Relaxed structures from a DFT study of these cases:
- Sb in place of one Sc atom in the top plane of the Sc-terminated ScSi(010) surface; axes c < a < b
- Sb in place of one Sc atom 2.6 Å below the Sc-terminated ScSi(010) surface; axes c < a < b
- Sb in place of one Sc atom 4.8 Å below the Sc-terminated ScSi(010) surface; axes c < a < b

They can include metastable forms, forms that only their symmetry keeps from distorting, and reference structures, such as a clean host or a free molecule. Many lattices were held, and may come from another functional. Learned potentials proposed many of the starting structures, and made any amorphous part.

A slab (1 Sb, 23 Sc and 24 Si atoms), relaxed in rev-vdW-DF2 with the first 16 atoms held:
48
Lattice="7.9506 0 0 -3.9753 7.3165 0 0 0 26.1" pbc="T T F"
Sc 1.988 2.744 5.5
Sc 5.963 2.744 5.5
Sc -1.988 6.402 5.5
Sc 1.988 6.402 5.5
Si 0 0.915 6.062
Si 3.975 0.915 6.062
Si 0 4.573 6.062
Si 3.975 4.573 6.062
Si 0 2.744 7.682
Si 3.975 2.744 7.682
Si 0 6.402 7.682
Si 3.975 6.402 7.682
Sc 1.988 0.915 8.244
Sc 5.963 0.915 8.244
Sc -1.988 4.573 8.244
Sc 1.988 4.573 8.244
Sc -0.002 2.744 10.431
Sc 3.973 2.744 10.431
Sc -0.002 6.401 10.431
Sc 3.973 6.401 10.431
Si 1.986 0.913 11.004
Si 5.961 0.915 10.99
Si -1.99 4.572 10.998
Si 1.985 4.571 10.998
Si 1.985 2.744 12.621
Si 5.96 2.743 12.602
Si -1.99 6.397 12.614
Si 1.985 6.402 12.597
Sc 0.001 0.912 13.183
Sc 3.969 0.912 13.183
Sc -0.001 4.569 13.188
Sc 3.971 4.569 13.188
Sc 5.959 2.73 15.333
Sc 1.983 6.431 15.331
Sc 1.983 2.727 15.401
Sc -1.992 6.404 15.39
Si 0.002 0.916 15.923
Si 3.963 0.917 15.923
Si 0.021 4.593 15.941
Si 3.947 4.592 15.941
Si -0.036 2.739 17.555
Si 4.002 2.74 17.556
Si -0.1 6.453 17.551
Si 4.065 6.452 17.551
Sc 5.958 0.884 17.997
Sc -1.992 4.568 18.044
Sc 1.983 4.758 18.014
Sb 1.984 2.176 19.204

A slab (1 Sb, 23 Sc and 24 Si atoms), relaxed in rev-vdW-DF2 with the first 16 atoms held:
48
Lattice="7.9506 0 0 -3.9753 7.3165 0 0 0 26.1" pbc="T T F"
Sc 1.988 2.744 5.5
Sc 5.963 2.744 5.5
Sc -1.988 6.402 5.5
Sc 1.988 6.402 5.5
Si 0 0.915 6.062
Si 3.975 0.915 6.062
Si 0 4.573 6.062
Si 3.975 4.573 6.062
Si 0 2.744 7.682
Si 3.975 2.744 7.682
Si 0 6.402 7.682
Si 3.975 6.402 7.682
Sc 1.988 0.915 8.244
Sc 5.963 0.915 8.244
Sc -1.988 4.573 8.244
Sc 1.988 4.573 8.244
Sc -0.003 2.742 10.433
Sc 3.975 2.743 10.433
Sc -0.002 6.401 10.435
Sc 3.973 6.399 10.435
Si 1.987 0.91 10.998
Si 5.961 0.912 10.995
Si -1.989 4.571 10.999
Si 1.986 4.574 10.995
Si 1.99 2.742 12.602
Si 5.958 2.742 12.607
Si -1.988 6.4 12.62
Si 1.985 6.401 12.61
Sc -0.001 0.916 13.183
Sc 3.973 0.921 13.194
Sc 0 4.565 13.185
Sc 3.972 4.566 13.184
Sc 2.004 2.731 15.358
Sc 5.95 2.737 15.355
Sc -1.992 6.415 15.398
Sc 1.982 6.411 15.358
Si -0.004 0.86 15.913
Si 0 4.616 15.924
Si 3.976 0.911 15.969
Si 3.959 4.579 15.954
Si 0.098 2.706 17.333
Si 3.907 2.745 17.544
Si -0.044 6.433 17.562
Si 3.998 6.386 17.571
Sc 6.008 0.997 18.116
Sc -1.965 4.508 18.084
Sc 1.918 4.568 18.126
Sb -0.184 2.888 19.847

A slab (1 Sb, 23 Sc and 24 Si atoms), relaxed in rev-vdW-DF2 with the first 16 atoms held:
48
Lattice="7.9506 0 0 -3.9753 7.3165 0 0 0 26.1" pbc="T T F"
Sc 1.988 2.744 5.5
Sc 5.963 2.744 5.5
Sc -1.988 6.402 5.5
Sc 1.988 6.402 5.5
Si 0 0.915 6.062
Si 3.975 0.915 6.062
Si 0 4.573 6.062
Si 3.975 4.573 6.062
Si 0 2.744 7.682
Si 3.975 2.744 7.682
Si 0 6.402 7.682
Si 3.975 6.402 7.682
Sc 1.988 0.915 8.244
Sc 5.963 0.915 8.244
Sc -1.988 4.573 8.244
Sc 1.988 4.573 8.244
Sc -0.014 2.744 10.427
Sc 3.986 2.744 10.427
Sc -0.002 6.402 10.443
Sc 3.974 6.402 10.443
Si 1.986 0.864 10.957
Si 5.961 0.917 11.022
Si -1.989 4.571 11.022
Si 1.986 4.623 10.958
Si 1.986 2.743 12.387
Si 5.962 2.744 12.642
Si -1.989 6.401 12.642
Si 1.986 6.404 12.641
Sc 0.013 0.93 13.221
Sc 3.959 0.929 13.221
Sc 0.013 4.558 13.221
Sc 3.96 4.559 13.221
Sb 1.988 2.753 15.029
Sc 5.96 2.743 15.409
Sc -1.99 6.434 15.419
Sc 1.985 6.368 15.419
Si -0.065 0.872 16.035
Si 4.035 0.871 16.035
Si -0.067 4.614 16.035
Si 4.037 4.616 16.036
Si -0.077 2.743 17.69
Si 4.047 2.743 17.692
Si -0.002 6.401 17.708
Si 3.972 6.402 17.708
Sc 1.985 1.016 17.929
Sc 1.985 4.47 17.931
Sc 5.96 0.883 18.131
Sc -1.991 4.603 18.13

A slab (1 Sb, 23 Sc and 24 Si atoms), relaxed in rev-vdW-DF2 with the first 16 atoms held:
48
Lattice="7.9506 0 0 -3.9753 7.3165 0 0 0 26.1" pbc="T T F"
Sc 1.988 2.744 5.5
Sc 5.963 2.744 5.5
Sc -1.988 6.402 5.5
Sc 1.988 6.402 5.5
Si 0 0.915 6.062
Si 3.975 0.915 6.062
Si 0 4.573 6.062
Si 3.975 4.573 6.062
Si 0 2.744 7.682
Si 3.975 2.744 7.682
Si 0 6.402 7.682
Si 3.975 6.402 7.682
Sc 1.988 0.915 8.244
Sc 5.963 0.915 8.244
Sc -1.988 4.573 8.244
Sc 1.988 4.573 8.244
Sc 3.973 2.729 10.403
Sc 3.973 6.414 10.403
Sc -0.002 2.81 10.481
Sc -0.002 6.334 10.48
Si 1.985 0.914 10.978
Si 5.961 0.914 10.978
Si -2.049 4.572 10.975
Si 2.045 4.572 10.975
Si 2.039 2.711 12.57
Si 5.907 2.711 12.569
Si -2.044 6.432 12.569
Si 2.038 6.432 12.569
Sc -0.003 0.941 13.185
Sc 3.973 0.885 13.184
Sc 3.973 4.571 13.19
Sb -0.004 4.57 13.571
Sc 1.963 2.759 15.393
Sc 5.98 2.758 15.392
Sc -1.971 6.38 15.392
Sc 1.963 6.38 15.392
Si -0.004 0.919 15.948
Si 3.971 0.903 15.948
Si 3.971 4.57 15.938
Si -0.005 4.569 16.232
Si 3.971 2.738 17.614
Si 3.971 6.4 17.615
Si -0.005 2.698 17.742
Si -0.005 6.44 17.741
Sc 1.984 0.911 18.031
Sc 5.958 0.911 18.031
Sc -2.029 4.569 18.07
Sc 2.02 4.569 18.069
